Computed values

Q: What does HSE06@PBE give for a two-dimensional structure of W2Se3S [Cm, monoclinic] (2 layers) (remark: doubtful)?
A: The electron affinity (EA) is 3.35 eV.

Task: estimate the DFT (PBEsol) result for I_{Br} in a sheet of AuBr (1 in 18) (remark: doubtful).
Answer: electron affinity (EA) 3.23 eV

Task: estimate the DFT (PBE) result for a two-dimensional structure of HfSSe [P3m1, trigonal] (2 layers) (remark: doubtful).
Answer: electron affinity (EA) 5.10 eV

Task: estimate the HSE06 hybrid DFT result for a two-dimensional structure of Sn4HfS10 [C2/m, monoclinic] (2 layers) (remark: doubtful: the k-mesh, or the interpolation on it, may be too coarse).
Answer: electron affinity (EA) 5.34 eV

Q: What does WC give for a two-dimensional structure of GaInS2 (remark: doubtful)?
A: The electron affinity (EA) is 4.83 eV.

Task: estimate the DFT-LDA result for a (1 1 0) slab of CdO [F-43m, cubic] (9.0 Å film).
Answer: electron affinity (EA) 5.59 eV

Q: What does DFT (PBEsol) give for the (11-20) surface of TiGeCSi [P3m1] (5.4 Å film)?
A: The electron affinity (EA) is 4.19 eV.

Q: What does LAK give for a sheet of InSbSeTe2 [R3m] (1 layer) (remark: doubtful)?
A: The electron affinity (EA) is 4.71 eV.

Experiment gives ZrO2 (phase not stated) an electron affinity of 2.4 eV.
Q: What does revTPSS give for a (1 0 0) slab of ZrO2 [P42/nmc, tetragonal] (3.6 Å film)?
A: The electron affinity (EA) is 2.42 eV.

Q: What does HSE06@PBE give for a (110) film of BaTe (about 10 Å thick, with Sr for the outermost Ba)?
A: The electron affinity (EA) is 2.42 eV.

Q: What does PBE+D3(BJ) give for a (1 0 0) slab of GaLiS2 [Pna21, orthorhombic] (13.1 Å film)?
A: The electron affinity (EA) is 3.66 eV.

Q: What does PBE+D3 give for a (0 1 0) slab of AlGaLi2O4 [C2/m, monoclinic] (7.1 Å film)?
A: The electron affinity (EA) is 3.09 eV.

Q: What does HSE06 hybrid DFT give for a (11-20) slab of AlScN2 [P3m1, trigonal] (8.3 Å film)?
A: The electron affinity (EA) is 1.80 eV.

Task: estimate the DFT (PBE) result for a two-dimensional structure of Bi2S3.
Answer: electron affinity (EA) 5.37 eV

Q: What does HSE06@PBE give for a (1 1 0) slab of AgLiF2 [I-42d, tetragonal] (5.5 Å film)?
A: The electron affinity (EA) is 3.65 eV.

Q: What does HSE06 hybrid DFT give for a (1 0 0) slab of SiSn [Pmma, orthorhombic] (4.1 Å film, hydrogen-capped)?
A: The electron affinity (EA) is 2.79 eV.